Computed values

At the GGA-PBEsol level, NaSn$_{2}$As$_{2}$ (11$\bar{2}$0) (R$\bar{3}$m) (4.1 Å thick) shows a near-Fermi-level density of states (DOS, window half-width ≈ 0.2 eV) of 0.467 states/eV per atom.
According to GGA-PBE, the (11-20) surface of Li3InGa (R3m) (6.9 Å film) (remark: doubtful) has a near-Fermi-level density of states (DOS, window half-width ≈ 0.2 eV) of 0.463 states/eV per atom.
According to r²SCAN, the (100) surface of In4GaTe5 (C2/m) (18.6 Å film) has a near-Fermi-level density of states (DOS, window half-width ≈ 0.2 eV) of 0.386 states/eV per atom.
According to GGA-PBE, ThCr2Si2-type BaCo$_{2}$As$_{2}$ has a near-Fermi-level density of states (DOS, window half-width ≈ 0.2 eV) of 0.717 states/eV per atom, a spin polarization around the Fermi energy of 28.27 % and a maximum local spin moment of 0.493 μB.
At the PBE+D3(BJ) level, a sheet of SnCuO2 (P4mm) (4 layers) (remark: doubtful) shows a near-Fermi-level density of states (DOS, window half-width ≈ 0.2 eV) of 0.385 states/eV per atom.
According to DFT-LDA, MgAg$_{2}$ (110) (C2/m) (5.9 Å thick) (remark: doubtful) has a near-Fermi-level density of states (DOS, window half-width ≈ 0.2 eV) of 0.363 states/eV per atom.
According to PBE+D3(BJ), α-Mg (10$\bar{1}$0) (22.0 Å thick) has a near-Fermi-level density of states (DOS, window half-width ≈ 0.2 eV) of 0.463 states/eV per atom.
At the revPBE level, NbW$_{2}$Mo (010) (Cmm2) (9.0 Å thick) shows a near-Fermi-level density of states (DOS, window half-width ≈ 0.2 eV) of 0.759 states/eV per atom.
According to revPBE, L12 TiZn$_{3}$ (Pm$\bar{3}$m) has a near-Fermi-level density of states (DOS, window half-width ≈ 0.2 eV) of 0.813 states/eV per atom and an average band velocity magnitude at E$_{F}$ of 3.552 10⁵ m/s.
At the GGA-PBEsol level, ZrTi$_{2}$N$_{3}$ (110) (I4/mmm) (4.4 Å thick) shows a near-Fermi-level density of states (DOS, window half-width ≈ 0.2 eV) of 0.496 states/eV per atom.
According to r²SCAN, the (11-20) surface of BaGa4Sn (P3m1) (4.8 Å film) has a near-Fermi-level density of states (DOS, window half-width ≈ 0.2 eV) of 0.289 states/eV per atom.
At the GGA-PBE level, the (001) surface of MnP-type NiSi (Pnma) (11.0 Å film) shows a near-Fermi-level density of states (DOS, window half-width ≈ 0.2 eV) of 0.378 states/eV per atom.